First-principles data

compound  symmetry  method  remark  result
cubic V₄SiSe₈  No. 216  r2SCAN  may be too low, without LO-TO splitting  highest lattice vibrational frequency 374 cm-1
triclinic CH₂N₄  No. 1  r²SCAN+rVV10  -  highest lattice vibrational frequency 3291 cm-1; highest Γ-point LO phonon wavenumber 3291 cm-1; average phonon frequency ⟨ω⟩ 1009 cm-1; θD (from mean phonon frequency) 1935 K; largest gap in the vibrational density of states (VDOS) 1134 cm-1; zero-point vibrational energy 187.6 meV/atom
monoclinic C₄H₉CuNO₃  No. 14  r²SCAN+rVV10  -  highest lattice vibrational frequency 3415 cm-1; highest Γ-point LO phonon wavenumber 3415 cm-1; average phonon frequency ⟨ω⟩ 1167 cm-1; θD (from mean phonon frequency) 2238 K; largest gap in the vibrational density of states (VDOS) 1262 cm-1; zero-point vibrational energy 217.0 meV/atom
Ge(BF4)2  C2  r²SCAN+rVV10  -  highest lattice vibrational frequency 1305 cm-1; highest Γ-point LO phonon wavenumber 1305 cm-1; average phonon frequency ⟨ω⟩ 431 cm-1; θD (from mean phonon frequency) 827 K; largest gap in the vibrational density of states (VDOS) 124 cm-1; zero-point vibrational energy 80.2 meV/atom
sulphohalite (Na₆(SO₄)₂ClF)  -  r2SCAN  -  highest lattice vibrational frequency 1196 cm-1; highest Γ-point LO phonon wavenumber 1186 cm-1; average phonon frequency ⟨ω⟩ 383 cm-1; θD (from mean phonon frequency) 736 K; largest gap in the vibrational density of states (VDOS) 357 cm-1; zero-point vibrational energy 71.3 meV/atom
tetragonal yttrium scandium vanadium oxide YScV₂O₈  No. 119  r2SCAN  -  highest lattice vibrational frequency 981 cm-1; highest Γ-point LO phonon wavenumber 976 cm-1; average phonon frequency ⟨ω⟩ 393 cm-1; θD (from mean phonon frequency) 753 K; largest gap in the vibrational density of states (VDOS) 256 cm-1; zero-point vibrational energy 73.0 meV/atom
Mg3IrO6  R-3  r2SCAN  -  highest lattice vibrational frequency 781 cm-1; average phonon frequency ⟨ω⟩ 382 cm-1; θD (from mean phonon frequency) 732 K; largest gap in the vibrational density of states (VDOS) 98 cm-1; zero-point vibrational energy 71.0 meV/atom; constant-volume specific heat capacity at 298 K 0.516 J g⁻¹ K⁻¹
triclinic FeMo₂O₈(O₂)  No. 2  r²SCAN+rVV10  may be too low, without LO-TO splitting  highest lattice vibrational frequency 1598 cm-1
Al2CO  P-4m2  r2SCAN  -  highest lattice vibrational frequency 956 cm-1; highest Γ-point LO phonon wavenumber 956 cm-1; average phonon frequency ⟨ω⟩ 475 cm-1; θD (from mean phonon frequency) 911 K; largest gap in the vibrational density of states (VDOS) 13 cm-1; zero-point vibrational energy 88.3 meV/atom
monoclinic TiGeTe₆  No. 12  r²SCAN+rVV10  -  highest lattice vibrational frequency 294 cm-1; average phonon frequency ⟨ω⟩ 122 cm-1; θD (from mean phonon frequency) 233 K; largest gap in the vibrational density of states (VDOS) 17 cm-1; zero-point vibrational energy 22.6 meV/atom; constant-volume specific heat capacity at 298 K 0.217 J g⁻¹ K⁻¹
orthorhombic YbBr₂ (ytterbium(II) bromide)  No. 61  r²SCAN+rVV10  -  highest lattice vibrational frequency 169 cm-1; highest Γ-point LO phonon wavenumber 169 cm-1; average phonon frequency ⟨ω⟩ 96 cm-1; θD (from mean phonon frequency) 184 K; largest gap in the vibrational density of states (VDOS) 0 cm-1; zero-point vibrational energy 17.8 meV/atom
monoclinic copper titanium oxide Cu₂Ti₃O₈  No. 12  r2SCAN  -  highest lattice vibrational frequency 734 cm-1; highest Γ-point LO phonon wavenumber 726 cm-1; average phonon frequency ⟨ω⟩ 367 cm-1; θD (from mean phonon frequency) 704 K; largest gap in the vibrational density of states (VDOS) 0 cm-1; zero-point vibrational energy 68.2 meV/atom